CIn₂NTi₄ (P3̄m1), +3% uniaxial deformation along [112̄0], cell otherwise fixed by MACE-MPA-0 (machine-learned potential) => strain energy 10.19 meV atom⁻¹, uniaxial stress (tension positive) 7.049 GPa